r2SCAN predicts that a Zn atom (bonded to 4 O; 2.10 Å from the defect) at interstitial H (charge -1; as a hydroxyl; nearest metals Zn at 2.1 Å, Ga at 2.4 Å, In at 2.5 Å, Zn at 2.6 Å and Zn at 2.7 Å) in amorphous InGaZnO4 (remark: such values missed their lab check; a learned potential made the glass; metals trap two of the electrons, and in HSE06 such forms are almost never as stable as charge +1; includes a lasting rearrangement of the glass) has a nuclear quadrupole coupling constant C_Q of ⁶⁷Zn of 20.9 MHz and an EFG tensor asymmetry of 0.45.